Computed values

Within r²SCAN, Mn₄CoAl₅ in P4/mmm is found to have a density of states within about 0.2 eV of the Fermi level of 0.405 states/eV per atom, a spin polarisation near the Fermi level of -31.26 % and a largest spin moment on one atom of 2.676 μB.
Within WC, Cd5Cu in P4/mmm (remark: doubtful: the k-mesh, or the interpolation on it, may be too coarse) is found to have a density of states within about 0.2 eV of the Fermi level of 0.381 states/eV per atom.
Within r²SCAN, Ti₂Ge in I4/mcm is found to have a density of states within about 0.2 eV of the Fermi level of 0.463 states/eV per atom, a shear modulus (Hill average) of 99.33 GPa, a Young's modulus (Hill average) of 240.5 GPa, an elastic constant C11 of 246.6 GPa, an elastic constant C12 of 88.24 GPa and an elastic constant C13 of 75.65 GPa.
NbVNi8 in Pmmm was studied in r²SCAN, where its density of states within about 0.2 eV of the Fermi level equals 1.407 states/eV per atom.
Within MS-B86bl, HfSn₂Te₆ in C2/m (remark: doubtful) is found to have a density of states within about 0.2 eV of the Fermi level of 0.468 states/eV per atom.
Within OFR2, Hf₂TiRu in P4/mmm ((001) plane strained biaxially by -1.5%) is found to have a density of states within about 0.2 eV of the Fermi level of 1.152 states/eV per atom, a mean Fermi velocity of 3.072 10⁵ m/s and a mean in-plane stress, positive in tension of -3.660 GPa.
Within HSE06, Co3NiAl2 in Cm (+1.6% biaxial strain in the (100) plane, other dimensions held) is found to have a density of states within about 0.2 eV of the Fermi level of 0.248 states/eV per atom, a spin polarisation near the Fermi level of -12.58 % and a largest spin moment on one atom of 1.823 μB.
La2Cu4GeSb3 in P-4m2 was studied in PBEsol (remark: doubtful), where its density of states within about 0.2 eV of the Fermi level equals 0.253 states/eV per atom.
Within HSE06, V2Re7 in P-3m1 is found to have a density of states within about 0.2 eV of the Fermi level of 0.606 states/eV per atom.
Within TPSS, B1 ScN ((110) plane strained biaxially by +0.75%) is found to have a density of states within about 0.2 eV of the Fermi level of 0.021 states/eV per atom.
WCo4Pd4 in Cm was studied in PBEsol, where its density of states within about 0.2 eV of the Fermi level equals 0.846 states/eV per atom, its spin polarisation near the Fermi level equals -49.22 % and its largest spin moment on one atom equals 1.715 μB.
MgHfTe₂ in P6₃/mmc was studied in PBEsol, where its density of states within about 0.2 eV of the Fermi level equals 0.074 states/eV per atom, its shear modulus (Hill average) equals 34.80 GPa, its Young's modulus (Hill average) equals 89.65 GPa, its elastic constant C11 equals 102.7 GPa, its elastic constant C12 equals 42.84 GPa and its elastic constant C13 equals 58.43 GPa.
Within TPSS, SrPd₂SnP in I4mm (cell parameters taken from SrPd₂GeP) is found to have a density of states within about 0.2 eV of the Fermi level of 0.386 states/eV per atom.
Within OFR2, SnPSe₂ in P2₁/m is found to have a density of states within about 0.2 eV of the Fermi level of 0.322 states/eV per atom.
LuPo in P6₃/mmc was studied in HSE06, where its density of states within about 0.2 eV of the Fermi level equals 0.538 states/eV per atom, its shear modulus (Hill average) equals 26.27 GPa, its Young's modulus (Hill average) equals 67.88 GPa, its elastic constant C11 equals 86.98 GPa, its elastic constant C12 equals 37.50 GPa and its elastic constant C13 equals 38.02 GPa.
Within PBEsol, CaYCu₂Ga in Imm2 is found to have a density of states within about 0.2 eV of the Fermi level of 0.504 states/eV per atom, a shear modulus (Hill average) of 33.06 GPa, a Young's modulus (Hill average) of 86.09 GPa, a Poisson's ratio (Hill average) of 0.302, a longitudinal speed of sound in a polycrystal of 4.561 km/s and a transverse speed of sound in a polycrystal of 2.428 km/s.
CaLaY₂Te₄ in P2/m (+1.6% [001] uniaxial strain, lateral dimensions fixed) was studied in r²SCAN+SOC, where its density of states within about 0.2 eV of the Fermi level equals 0.537 states/eV per atom.
Within PBEsol+SOC, Ti₃HfCN₃ in P4/mmm is found to have a density of states within about 0.2 eV of the Fermi level of 0.384 states/eV per atom.
NbV2Sb in Ama2 was studied in WC, where its density of states within about 0.2 eV of the Fermi level equals 0.660 states/eV per atom.
Within HISS, Hf₂RhCu₃Al₂ in P3m1 is found to have a density of states within about 0.2 eV of the Fermi level of 0.380 states/eV per atom.
Within r²SCAN, Y₄PtAl₃ in Pmm2 is found to have a density of states within about 0.2 eV of the Fermi level of 0.721 states/eV per atom.
Within r²SCAN, NiGe in P2₁3 ([111] axis strained uniaxially by -1%) (remark: doubtful: the average over energy may be far from the value at the Fermi level itself, and can even change the other way) is found to have a density of states within about 0.2 eV of the Fermi level of 0.381 states/eV per atom.
CrRhPd₆ in P4/mmm was studied in PBEsol (remark: not the ground state; doubtful), where its density of states within about 0.2 eV of the Fermi level equals 1.484 states/eV per atom, its spin polarisation near the Fermi level equals 31.87 %, its shear modulus (Hill average) equals 78.22 GPa, its Young's modulus (Hill average) equals 207.7 GPa, its elastic constant C11 equals 338.6 GPa and its elastic constant C12 equals 101.7 GPa.
Mn5Fe2Pt3 in P4/mmm was studied in optB88-vdW, where its density of states within about 0.2 eV of the Fermi level equals 0.770 states/eV per atom, its spin polarisation near the Fermi level equals 36.44 % and its largest spin moment on one atom equals 3.608 μB.
Within r²SCAN, NbW₂Pt₂Al₄ in C222 (at 8 GPa) (remark: doubtful: the average over energy may be far from the value at the Fermi level itself, and can even change the other way) is found to have a density of states within about 0.2 eV of the Fermi level of 0.615 states/eV per atom.
VMnAl2 in P4/mmm (-1.5% biaxial strain in the (001) plane) was studied in LDA, where its density of states within about 0.2 eV of the Fermi level equals 0.739 states/eV per atom, its mean Fermi velocity equals 2.881 10⁵ m/s, its spin polarisation near the Fermi level equals -0.19 %, its largest spin moment on one atom equals 2.104 μB, its magnetocrystalline anisotropy (positive for an easy axis) equals 0.068 meV/atom and its magnetocrystalline anisotropy per volume (positive for an easy axis) equals 0.843 MJ/m³.
Within r²SCAN+rVV10, YPt₇ in Fm-3m (remark: doubtful) is found to have a density of states within about 0.2 eV of the Fermi level of 0.957 states/eV per atom.
Within PBEsol, MoCoIrGe in F-43m is found to have a density of states within about 0.2 eV of the Fermi level of 0.716 states/eV per atom, a mean Fermi velocity of 2.357 10⁵ m/s, a shear modulus (Hill average) of 66.52 GPa, a Young's modulus (Hill average) of 184.5 GPa, an elastic constant C11 of 315.1 GPa and an elastic constant C12 of 250.4 GPa.
Within HSE06, VAg3 in I4/mmm (remark: not the ground state) is found to have a density of states within about 0.2 eV of the Fermi level of 0.320 states/eV per atom, a spin polarisation near the Fermi level of 4.21 % and a largest spin moment on one atom of 3.086 μB.
FePt₃Zn₂ in P4/mmm was studied in SOGGA, where its density of states within about 0.2 eV of the Fermi level equals 0.673 states/eV per atom, its spin polarisation near the Fermi level equals -53.62 % and its largest spin moment on one atom equals 3.085 μB.
Within PBEsol, Ti₂Ta₃Hf₃ in Immm is found to have a density of states within about 0.2 eV of the Fermi level of 1.794 states/eV per atom.
Within LDA, V₃Ir₂ in P4/mmm is found to have a density of states within about 0.2 eV of the Fermi level of 0.976 states/eV per atom.